Compound & Case & Method & Remark & ΔEB(O 1s) w.r.t. perfect bulk (initial-state approx., 1 atom, 2.9 Å from defect center) [eV] & ΔEB(O 1s) w.r.t. perfect bulk (initial-state approx., 1 atom, 3.0 Å from defect center) [eV] & ΔEB(O 1s) w.r.t. perfect bulk (initial-state approx., 1 atom, 3.1 Å from defect center) [eV] & O 1s ΔBE (initial state, defective minus perfect crystal, 2-atom average at 3.8 Å from the defect center) [eV] & ΔEB(O 1s) w.r.t. perfect bulk (initial-state approx., 1 atom, 3.9 Å from defect center) [eV] & ΔEB(O 1s) w.r.t. perfect bulk (initial-state approx., 1 atom, 4.0 Å from defect center) [eV] \\
\hline
m-HfO2 & pair made of a substitutional Ta impurity at the Hf site and a substitutional Zr impurity at the Hf site, net charge +1 e & r²SCAN & such values missed their lab check & 0.42 & 0.20 & 0.79 & 0.51 & 0.24 & 0.17 \\